formula; symmetry; system; method; remark; result
TbSc4S5; I4/m; -; PBEsol; -; "Allen–Dynes logarithmic average frequency 16.2 meV; London penetration depth λL in the clean limit 42 nm; coherence length ξ of the defect-free superconductor 83 nm; superconducting gap variation over the Fermi surface 55 %; λ × mean-squared phonon energy 301 meV²"
Rb2SnP2; Ibam; temperature: 300; Boltzmann equation in PET-MAD, on a structure that the potential relaxed and DFT didn't; -; "average phonon thermal conductivity at 300 K from Boltzmann transport with an ML potential 0.83 W m-1 K-1; lattice contribution to the thermal conductivity at 300 K, maximum over all directions (Boltzmann transport, machine-learnt potential) 1.44 W m-1 K-1; LTC in the most thermally resistive direction at 300 K from the phonon Boltzmann equation with MLIP force constants 0.42 W m-1 K-1; ratio of maximum to minimum directional lattice thermal conductivity at 300 K from the Boltzmann transport equation with a machine learning interatomic potential 3.41; orientation-averaged phonon thermal conductivity at 300 K excluding phonon-isotope scattering (BTE with MLIP force constants) 0.84 W m-1 K-1; MLIP-BTE average phonon linewidth normalized by frequency at 300 K 4.5 %"
NbS₂ICl; P-1; -; vdW-DF-cx; -; heat of formation -0.93 eV per atom
MgAu2SnSe4; I-4; -; r2SCAN+rVV10; -; heat of formation -0.40 eV per atom
LiZrPd₂ intermetallic; P4/mmm; -; r2SCAN; -; heat of formation -0.59 eV per atom
NbH; I-4m2; -; PBEsol; -; bulk resistivity at room temperature 9.5 uOhm cm
LaHg3; P63/mmc; -; PET-OMat, harmonic, on a structure that the potential relaxed and DFT didn't; -; "lowest Γ-point optical phonon frequency from a machine-learned potential (negative if imaginary) 17 cm^-1; highest Γ-point phonon frequency without LO-TO splitting (machine-learning potential) 112 cm^-1; lowest cell-doubling zone-boundary phonon frequency (MLIP, imaginary modes shown as negative) 14 cm^-1; MLIP minimum phonon frequency ω_min (negative if imaginary, otherwise 0) 0 cm^-1; upper limit of the phonon spectrum predicted by an ML potential 112 cm^-1; first moment of the normalised phonon DOS from a machine-learned potential 58 cm^-1"
As₈O₄; I-42m; -; HSE06; -; calculated electronic band gap 1.68 eV
Dy₄MgO₄Cl₆; R-3m; -; HSE06; 4f levels left out; calculated minimum direct band gap 6.33 eV
K2Pt3O4; R-3m; -; r2SCAN; -; atomic volume 18.6 A^3/atom
magnesium scandium tantalum oxide Mg₂ScTaO₆; R3; -; r2SCAN+rVV10; -; calculated minimum direct band gap 5.05 eV
yttrium aluminum germanide Y₅AlGe₂; Ama2; -; r2SCAN; -; heat of formation -0.73 eV per atom
dysprosium copper indium telluride DyCuIn₂Te₃; R3m; -; r2SCAN; -; "density 6.49 g/cc; signed distance to the hull of all other phases (positive above) 130 meV/atom; total density of states (TDOS) at EF 0.09 per eV per atom"
wurtzite BeS; -; -; DD-RSH-CAM; -; calculated DD-RSH-CAM direct–fundamental gap difference Eg,dir − Eg 1.61 eV
K₂Ag₂Cd intermetallic; R-3m; -; r2SCAN; -; heat of formation -0.03 eV per atom
barium iron nitride Ba₃FeN₃; P6₃/m; -; r2SCAN; -; "density 5.36 g/cc; signed distance to the hull of all other phases (positive above) -57 meV/atom"